thermal ALD of Ir on Ir(100) from Ir(hfac)(CO)2, then HCOOH, doses: 10 Pa for 2 s then 100 Pa for 10 s, with 5 s purges, hfac: hexafluoroacetylacetonate by a mean-field microkinetic model on RPBE//rev-vdW-DF2 (worse than guessing on published processes) (remark: this model missed its lab check; the model has no sink for the precursor's carbon, so any that stays limits growth; no sign that the precursor is stable) => maximum deposition temperature within the ALD window, scanned from 50 to 400 °C 400 °C
thermal ALD of CuAl on Al/Cu-terminated η2-CuAl(001) (axes b < c < a) from Cu(dmap)2, then AlH(CH3)2, doses: 10 Pa for 2 s then 100 Pa for 10 s, with 5 s purges, dmap: 1-dimethylamino-2-propoxide by a mean-field microkinetic model on optB88-vdW//rev-vdW-DF2 (worse than guessing on published processes) (remark: this model missed its lab check; the window may not be saturated; growth from the precursor alone may be false; the precursor already loosens a ligand as it lands; the model has no sink for the precursor's carbon, so any that stays limits growth; no sign that the precursor is stable; saturation is unsure, as dense layers rebuild the surface; a dose's limit may be the assumed depth at some temperatures) => maximum deposition temperature within the ALD window, scanned from 50 to 400 °C 75 °C